Calculated properties

orthorhombic AsOF (Pna2_1)
functional: r2SCAN+rVV10
effective electron mass in the a direction: 1.3 m0
effective mass of electrons along the crystallographic b axis: 1.6 m0
c-axis electron effective mass: 1.7 m0

rhombohedral Sc2(CN2)3 (R-3c)
functional: r²SCAN
conduction-band effective mass parallel to the ab plane: 4.9 m0
c-axis electron effective mass: 1.0 m0

monoclinic PbHClF2 (P2_1/m)
functional: r²SCAN
effective mass of electrons along the crystallographic b axis: 0.52 m0
conduction-band effective mass at 8° from the c axis: 0.57 m0
electron mass in a direction 8° away from the perpendicular to the b–c plane: 0.80 m0

rhombohedral In2AlMoO6 (R3)
functional: r2SCAN+U
conduction-band effective mass parallel to the ab plane: 0.34 m0
c-axis electron effective mass: 0.35 m0

Hf2I3Br3 (P-62m)
functional: r2SCAN+rVV10
conduction-band effective mass parallel to the ab plane: 0.88 m0
c-axis electron effective mass: 3.2 m0

triclinic VS2Br2 (P-1)
functional: r2SCAN+rVV10
me* at 20° from [110]: 4.8 m0
[1−11]-direction electron mass: 9.0 m0
me* at 19° from [10−1]: 22 m0

monoclinic RbTl2ScF6 (P2_1/c)
functional: r²SCAN
effective electron mass at 3° to the ab-plane normal: 0.40 m0
me* at 3° from a: 0.71 m0
effective mass of electrons along the crystallographic b axis: 0.82 m0

monoclinic TlLaW2O8 (C2/m)
functional: r²SCAN
effective electron mass along c*: 3.5 m0
effective electron mass in the a direction: 7.9 m0
effective mass of electrons along the crystallographic b axis: 9.6 m0

orthorhombic Mg2CrO2(BO3) (Pbam)
functional: r2SCAN+U
c-axis electron effective mass: 1.7 m0
effective mass of electrons along the crystallographic b axis: 4.3 m0

triclinic Y6AgGe2S14 (P1)
functional: r²SCAN
me* at 7° from [110]: 12 m0
me* at 11° from [10−1]: 14 m0
me* at 12° from [1−11]: 30 m0

Cs3MoF6 (I4/mmm)
functional: r2SCAN+U
conduction-band effective mass parallel to the ab plane: 0.47 m0
c-axis electron effective mass: 0.56 m0

monoclinic C12H10Br2 (C2/c)
functional: r2SCAN+rVV10
effective mass of electrons along the crystallographic b axis: 4.3 m0
electron mass in a direction 5° away from the perpendicular to the b–c plane: 4.6 m0
conduction-band effective mass at 5° from the c axis: 8.3 m0

triclinic MgGe2O5 (P-1)
functional: r²SCAN
electron effective mass at 8° from the b axis: 0.32 m0
effective electron mass at 14° to the ab-plane normal: 0.34 m0
electron mass in a direction 28° away from the perpendicular to the b–c plane: 0.38 m0

monoclinic Cm2Ta2O7Cl2 (C2/m)
functional: r²SCAN
effective mass of electrons along the crystallographic b axis: 1.2 m0
c-axis electron effective mass: 6.9 m0
electron effective mass perpendicular to the bc plane: 47 m0

monoclinic NpS2Br2 (C2/m)
functional: r2SCAN+rVV10
me* at 6° from [101]: 14 m0
effective mass of electrons along the crystallographic b axis: 18 m0
me* at 7° from [10−1]: 26 m0

Tl3Y3NpS8 (R-3m)
functional: r2SCAN+rVV10
conduction-band effective mass parallel to the ab plane: 2.9 m0

monoclinic Tl2Ag2USe4 (C2/m)
functional: r2SCAN+rVV10
effective mass of electrons along the crystallographic b axis: 2.6 m0
me* at 23° from [101]: 4.0 m0
me* at 6° from [10−1]: 5.2 m0

rhombohedral Cu2Cd3P10 (R3m)
functional: r²SCAN
conduction-band effective mass parallel to the ab plane: 0.31 m0
c-axis electron effective mass: 0.25 m0

triclinic C9H18Cl2N6OS (P-1)
functional: r2SCAN+rVV10
me* at 4° from [11−1]: 1.7 m0
me* at 9° from [1−1−1]: 5.9 m0

monoclinic SrAl2SiS6 (C2/c)
functional: r2SCAN+rVV10
electron mass in a direction 2° away from the perpendicular to the b–c plane: 0.61 m0
effective mass of electrons along the crystallographic b axis: 1.4 m0
conduction-band effective mass at 2° from the c axis: 2.4 m0

monoclinic Np2O5 (C2/c)
functional: r²SCAN
effective mass of electrons along the crystallographic b axis: 3.1 m0
c-axis electron effective mass: 3.4 m0

monoclinic ZnMnF4 (P2_1/c)
functional: r2SCAN+U
me* at 6° from [101]: 0.48 m0
me* at 6° from [10−1]: 0.51 m0
effective mass of electrons along the crystallographic b axis: 0.52 m0

orthorhombic Cs4OF2 (Pbam)
functional: r2SCAN+rVV10
c-axis electron effective mass: 0.40 m0
effective electron mass in the a direction: 0.46 m0
effective mass of electrons along the crystallographic b axis: 0.52 m0

rhombohedral Rb3Ce3ZrS8 (R-3m)
functional: r2SCAN+rVV10
conduction-band effective mass parallel to the ab plane: 0.76 m0
c-axis electron effective mass: 1.7 m0

monoclinic BaSb2S4 (P2_1/c)
functional: r2SCAN+rVV10
effective mass of electrons along the crystallographic b axis: 0.94 m0
electron mass in a direction 5° away from the perpendicular to the b–c plane: 1.1 m0
conduction-band effective mass at 5° from the c axis: 1.6 m0

β-Cu2V2O7 (C2/c)
functional: r²SCAN
conduction-band effective mass at 4° from the c axis: 2.4 m0
effective mass of electrons along the crystallographic b axis: 2.9 m0
electron mass in a direction 4° away from the perpendicular to the b–c plane: 14 m0

K2Cu(SeO3)2 (C2/m)
functional: r²SCAN
effective mass of electrons along the crystallographic b axis: 3.4 m0

monoclinic NaLa(NH2)4 (Cc)
functional: r²SCAN
effective mass of electrons along the crystallographic b axis: 0.47 m0
me* perpendicular to that axis: 0.51 m0

monoclinic KMnGa2(PO4)3·2H2O (C2/c)
functional: r2SCAN+U
effective electron mass at 15° to the ab-plane normal: 0.45 m0
effective mass of electrons along the crystallographic b axis: 0.47 m0
me* at 15° from a: 0.52 m0

Ba2(HF2)(PF6)F2 (P-1)
functional: r²SCAN
me* at 26° from [1−10]: 0.61 m0
conduction-band effective mass at 19° from the c axis: 0.67 m0
me* at 12° from [110]: 0.70 m0

triclinic Cu2CoMn3(PO4)6 (P1)
functional: r2SCAN+U
electron effective mass at 3° from the b axis: 2.3 m0
electron mass in a direction 15° away from the perpendicular to the b–c plane: 8.6 m0
effective electron mass at 5° to the ab-plane normal: 15 m0

monoclinic Na5USe5 (C2/m)
functional: r2SCAN+rVV10
effective mass of electrons along the crystallographic b axis: 1.8 m0
me* at 18° from [101]: 17 m0